First-principles data

formula, space group, method, theoretical smallest direct gap [eV]
orthorhombic Cu2CdSiS2Se2, No. 42, HSE06, 1.885